Computed values

DD-r2SCANH gives Al₃O₄(OH) (space group #5) a DD-r²SCANH Eg(min. direct) − Eg(fundamental) of 0.00 eV.
DD-r2SCANH with spin-orbit coupling gives CsAsSe₂ (space group #15) a DD-r²SCANH Eg(min. direct) − Eg(fundamental) of 0.12 eV.
DD-r2SCANH with spin-orbit coupling predicts that Zr₆O₁₁ (space group #25) has a DD-r²SCANH Eg(min. direct) − Eg(fundamental) of 0.47 eV.
DD-r2SCANH gives ErTa₇O₁₉ (space group #188) (remark: 4f levels left out) a DD-r²SCANH Eg(min. direct) − Eg(fundamental) of 0.02 eV.
DD-r2SCANH with spin-orbit coupling gives pyrochlore Lu2Ge2O7 (space group Fd-3m) a DD-r²SCANH Eg(min. direct) − Eg(fundamental) of 0.20 eV.
DD-r2SCANH with spin-orbit coupling gives Ba3Hf3O6(BO3)2 (space group P-62m) a DD-r²SCANH Eg(min. direct) − Eg(fundamental) of 0.19 eV.
DD-r2SCANH with spin-orbit coupling gives HfSnO₄ (space group #47) a DD-r²SCANH Eg(min. direct) − Eg(fundamental) of 0.00 eV.
DD-r2SCANH with spin-orbit coupling predicts that AgCu₂TaSe₄ (space group #111) has a DD-r²SCANH Eg(min. direct) − Eg(fundamental) of 0.27 eV.
DD-r2SCANH with spin-orbit coupling gives lithium titanyl arsenate (LiTiO(AsO₄)) (space group #62) a DD-r²SCANH Eg(min. direct) − Eg(fundamental) of 0.17 eV.
DD-r2SCANH with spin-orbit coupling predicts that Ca₃LaH₉ (space group #8) has a DD-r²SCANH Eg(min. direct) − Eg(fundamental) of 0.36 eV.
DD-r2SCANH with spin-orbit coupling predicts that β-lead monoxide (space group #57) has a DD-r²SCANH Eg(min. direct) − Eg(fundamental) of 0.41 eV.